First-principles data

Compound  Symmetry  observed  Theory  Remark  E_f [eV atom⁻¹]
Cr3C2  R-3c  Cr3C2 (orthorhombic, Pnma): formation enthalpy = -87.8 kJ/mol (298 K)  DFT-PBEsol  -  -0.11
ordered Sn2CdTe2.5S0.5  Cmmm  -  DFT-HSE06  -  -0.31
ordered Mg0.5Zn0.5SiP2  I-4  -  SCAN+rVV10  -  -0.43
Na10AsPO8Te2  P-4m2  -  MACE-MPA-0+D3(BJ) (machine-learned potential)  -  -1.79
Sr3Zr2PbO9  P-3m1  -  mBEEF  -  -3.00
NbRu5Al4  P4/mmm  -  r2SCAN+SOC  doubtful: it includes the strain energy of another functional's geometry  -0.69
Cr3Pt2Au3  Cmmm  -  DFT-r2SCAN  not the ground state  -0.10
LaRuNiAs2  P4/nmm  -  DFT-r2SCAN  -  -0.92
Cs2KIrF6  Fm-3m  -  DFT-HSE06  -  -2.45
Ni3ZnAl2  P4/mmm  -  DFT-PBEsol  -  -0.54
VRu3Si2  P4/mmm  -  DFT-PBEsol  -  -0.59
PtNi6  R-3  -  N12  doubtful: it includes the strain energy of another functional's geometry  -0.04
HfSn2SiO8  Immm  -  DFT-r2SCAN  -  -2.54
Mn2Co3NiAu2N  Fmm2  -  optB88-vdW  doubtful: it includes the strain energy of another functional's geometry  -0.05
ordered YAl0.25Ga0.75O3  P-1  -  DFT-PBEsol  -  -3.00
Ba4MgAgSn4  Cm  -  DFT-PBEsol  -  -0.62
AgCl  R3m  AgCl (cerargyrite, Fm-3m): formation enthalpy = -127.07 kJ/mol (298 K)  WC  doubtful: it includes the strain energy of another functional's geometry  -0.41
6R-CaSi2  R-3m  formation enthalpy = -151 kJ/mol (C12, 298 K)  MACE-MPA-0 (machine-learned potential)  -  -0.39
HfTi3C4  Cmce  -  DFT-r2SCAN  -  -0.57
Ti2CoNi  Amm2  -  DFT-HSE06  doubtful: it includes the strain energy of another functional's geometry  -0.24
SrMg3Cu  P21/m  -  MACE-MPA-0 (machine-learned potential)  -  -0.06
ordered Zr3Se1.5S0.5  Amm2  -  DFT-PBEsol  -  -1.16
Ca3IrSn3  C2/m  -  DFT-HSE06  doubtful: it includes the strain energy of another functional's geometry  -0.66
rhombohedral Ba2BiSbO6  -  -  DFT-r2SCAN  -  -2.29
Ce3Rh2  R-3  -  SOGGA  doubtful: it includes the strain energy of another functional's geometry  -0.42
Ca2CdI6  C2/m  -  PET-MAD-S 1.6+D3(BJ) (machine-learned potential)  -  -1.73
SiGeO4  C2  -  MACE-MPA-0 (machine-learned potential)  -  -2.36
MnFe11Pt4Pd2Ni2  I4mm  -  DFT-r2SCAN  -  -0.16
Ba2LiAg3In4  P-4m2  -  PET-OMat-S (machine-learned potential)  -  -0.30
ordered PtTe0.125Se0.875  R3m  -  SG4  doubtful: it includes the strain energy of another functional's geometry  -0.28
Mg2Hg4Se5S  P1  -  PET-MAD-S 1.6 (machine-learned potential)  -  -0.65
ordered PbHf2.5Zr0.5O7  Pm  -  LAK  doubtful: it includes the strain energy of another functional's geometry  -3.46